CdZn7O8 (Pmm2), substitutional F on the O site (F_O) (site 1 of 5), 1 out of 16 / DFT-HSE06 / theoretical largest gap near EF: 1.516 eV / theoretical HOMO-LUMO gap: 0.000 eV
BaI2O6 (C2/c) / PBEsol+D3 / theoretical largest gap near EF: 3.454 eV / theoretical HOMO-LUMO gap: 3.454 eV